Simulation summary

## SrGa₂Se₂S₂ (space group Cccm, orthorhombic), n-type carriers
HSE06 + SOC results
Seebeck coefficient α for a doping density of 1e+18/cm³ at room temperature: -387 μV K⁻¹
Seebeck coefficient α for a doping density of 1e+19/cm³ at room temperature: -199 μV K⁻¹
Seebeck coefficient α for a doping density of 1e+20/cm³ at room temperature: -83 μV K⁻¹
Seebeck coefficient α for a doping density of 1e+21/cm³ at room temperature: -34 μV K⁻¹

## CaAl₂Ge₂O₈ (space group P3̄, trigonal), n-type carriers
r²SCAN + SOC results
Seebeck coefficient α for a doping density of 1e+18/cm³ at room temperature: -390 μV K⁻¹
Seebeck coefficient α for a doping density of 1e+19/cm³ at room temperature: -201 μV K⁻¹
Seebeck coefficient α for a doping density of 1e+20/cm³ at room temperature: -62 μV K⁻¹

## SrMg₂P₂ (space group P3̄m1, trigonal), holes
r²SCAN + SOC results
Seebeck coefficient α for a doping density of 1e+18/cm³ at room temperature: 558 μV K⁻¹
Seebeck coefficient α for a doping density of 1e+19/cm³ at room temperature: 362 μV K⁻¹
Seebeck coefficient α for a doping density of 1e+20/cm³ at room temperature: 185 μV K⁻¹
Seebeck coefficient α for a doping density of 1e+21/cm³ at room temperature: 58 μV K⁻¹

## Ca2SnO4 (space group Pbam), electrons
r²SCAN + SOC results
Seebeck coefficient α for a doping density of 1e+18/cm³ at room temperature: -374 μV K⁻¹
Seebeck coefficient α for a doping density of 1e+19/cm³ at room temperature: -186 μV K⁻¹
Seebeck coefficient α for a doping density of 1e+20/cm³ at room temperature: -55 μV K⁻¹

## Ba4BiInO8 (space group Cmmm), holes
r²SCAN + SOC results
Seebeck coefficient α for a doping density of 1e+18/cm³ at room temperature: 655 μV K⁻¹
Seebeck coefficient α for a doping density of 1e+19/cm³ at room temperature: 457 μV K⁻¹
Seebeck coefficient α for a doping density of 1e+20/cm³ at room temperature: 263 μV K⁻¹
Seebeck coefficient α for a doping density of 1e+21/cm³ at room temperature: 103 μV K⁻¹

## YRh₃Si₂ (space group P6/mmm, hexagonal), n-type carriers
HSE06 + SOC results
Seebeck coefficient α for a doping density of 1e+18/cm³ at room temperature: -3 μV K⁻¹
Seebeck coefficient α for a doping density of 1e+19/cm³ at room temperature: -3 μV K⁻¹
Seebeck coefficient α for a doping density of 1e+20/cm³ at room temperature: -3 μV K⁻¹
Seebeck coefficient α for a doping density of 1e+21/cm³ at room temperature: -5 μV K⁻¹

## Li₂C₆H₄O₈S₂·2H₂O (space group P1̄, triclinic), holes
HSE06 + SOC results
remark: The holes are so heavy that they may hop rather than move in bands, which the calculation assumes
Seebeck coefficient α for a doping density of 1e+18/cm³ at room temperature: 734 μV K⁻¹
Seebeck coefficient α for a doping density of 1e+19/cm³ at room temperature: 535 μV K⁻¹
Seebeck coefficient α for a doping density of 1e+20/cm³ at room temperature: 336 μV K⁻¹
Seebeck coefficient α for a doping density of 1e+21/cm³ at room temperature: 135 μV K⁻¹

## SrGe₃S₄ (space group Pm, monoclinic), n-type carriers
HSE06 + SOC results
Seebeck coefficient α for a doping density of 1e+18/cm³ at room temperature: -421 μV K⁻¹
Seebeck coefficient α for a doping density of 1e+19/cm³ at room temperature: -227 μV K⁻¹
Seebeck coefficient α for a doping density of 1e+20/cm³ at room temperature: -58 μV K⁻¹

## ordered Mg₀.₂₅Hg₀.₇₅Se (space group P4̄3m, cubic), n-type carriers
r²SCAN + SOC results
remark: The undoped crystal's own electrons and holes change the coefficient by 10 μV/K or more up to 10¹⁸ per cm³ at 600 K and up to 10¹⁹ at 900 K, and the second set's often at heavier doping and lower temperature too. Those values hang on the gap, and on giving electrons and holes the same relaxation time. r2SCAN usually makes a gap too narrow. HSE06 gives these bands a gap of 0.65 eV
Seebeck coefficient α for a doping density of 1e+18/cm³ at room temperature: -122 μV K⁻¹
Seebeck coefficient α for a doping density of 1e+19/cm³ at room temperature: -45 μV K⁻¹

## MgBeSe₂ (space group Cm, monoclinic), n-type carriers
HSE06 + SOC results
Seebeck coefficient α for a doping density of 1e+18/cm³ at room temperature: -491 μV K⁻¹
Seebeck coefficient α for a doping density of 1e+19/cm³ at room temperature: -296 μV K⁻¹
Seebeck coefficient α for a doping density of 1e+20/cm³ at room temperature: -122 μV K⁻¹
Seebeck coefficient α for a doping density of 1e+21/cm³ at room temperature: -31 μV K⁻¹

## MgCdTe2 (space group Pmn21), electrons
HSE06 + SOC results
Seebeck coefficient α for a doping density of 1e+18/cm³ at room temperature: -258 μV K⁻¹
Seebeck coefficient α for a doping density of 1e+19/cm³ at room temperature: -97 μV K⁻¹
Seebeck coefficient α for a doping density of 1e+20/cm³ at room temperature: -25 μV K⁻¹

## RbVO₂(SeO₄)·3H₂O (space group P2₁, monoclinic), n-type carriers
HSE06 + SOC results
Seebeck coefficient α for a doping density of 1e+18/cm³ at room temperature: -733 μV K⁻¹
Seebeck coefficient α for a doping density of 1e+19/cm³ at room temperature: -535 μV K⁻¹
Seebeck coefficient α for a doping density of 1e+20/cm³ at room temperature: -337 μV K⁻¹
Seebeck coefficient α for a doping density of 1e+21/cm³ at room temperature: -145 μV K⁻¹